At the PBEsol on HSE06 geometries level, B on Si's site next to Cl on C's site in 4H-SiC (P63mc) (4H polytype, charge +1, spin 1/2, on the hexagonal site of C and the quasi-cubic site of Si, about C1 symmetry, nucleus: Si with 4 C at 1.89 to 1.91 Å and 1 Si at 2.64 Å, 2.64 Å from the atom with the most spin) (remark: the isotropic part lacks core polarization) shows a ²⁹Si isotropic hyperfine coupling constant of -2.83 MHz and an axial component b of the ²⁹Si hyperfine tensor (A∥ = a + 2b) of -1.55 MHz. According to PBEsol on HSE06 geometries, a pair made of a substitutional gold dopant and interstitial sodium in c-Si (charge +1, spin 1/2, about Cs symmetry, nucleus: Si with 4 Si at 2.35 to 2.36 Å, 3.77 Å from the atom with the most spin, mean of 2 alike) (remark: the ground state is unsure; the isotropic part lacks core polarization) has a ²⁹Si isotropic hyperfine coupling constant of -15.2 MHz and an axial component b of the ²⁹Si hyperfine tensor (A∥ = a + 2b) of -4.15 MHz.